First-principles data

According to harmonic transition-state theory on optB88-vdW//rev-vdW-DF2, the reaction HCOOH* → HCO* + OH* on Rh(111) precovered with 1.3 acac per nm² (1.57 nm² cell, acac: acetylacetonate) (remark: the same calculation in rev-vdW-DF2 missed its lab check on clean surfaces' barriers; the barrier may be too high, as the path starts above the reactants' lowest state; any barrier to entering the layer is left out) has a log10(s_r) at 300 °C, with s_r the reactive sticking coefficient without blocking by the layer of -1.6.
According to harmonic transition-state theory on RPBE//rev-vdW-DF2, the reaction SiH3CH3* → SiH2CH3* + H* on Ni/Si-terminated NiSi(111) precovered with 8.6 CO per nm² (1.16 nm² cell) (remark: the surface itself rearranges) has a log10(s_r) at 300 °C, with s_r the reactive sticking coefficient without blocking by the layer of -19.7.
At the harmonic transition-state theory on optB88-vdW//rev-vdW-DF2 level, the reaction Mo((CH3)3CN)2(N(CH3)2)2* → Mo(CH3C(CH2)(CH3)N)((CH3)3CN)(N(CH3)2)2* + H* on Mo(110) precovered with 4.6 CO per nm² (1.75 nm² surface supercell) (remark: the same calculation in rev-vdW-DF2 missed its lab check on clean surfaces' barriers; any barrier to entering the layer is left out; may be too fast, as any rise to the separated fragments isn't counted) shows a log10(s_r) at 300 °C, with s_r the reactive sticking coefficient without blocking by the layer of 0.0.
At the harmonic transition-state theory on RPBE//rev-vdW-DF2 level, the reaction CH3CH2I* → CH2CH2I* + H* on Ru(0001) precovered with 1.3 cod per nm² (1.59 nm² cell, cod: 1,5-cyclooctadiene) (remark: any barrier to entering the layer is left out; the saddle is mainly another motion than the bond's breaking; may be too fast, as any rise to the separated fragments isn't counted; a reactant or product has no intact minimum; further bonds break past the saddle) shows a log10(s_r) at 300 °C, with s_r the reactive sticking coefficient without blocking by the layer of -2.5.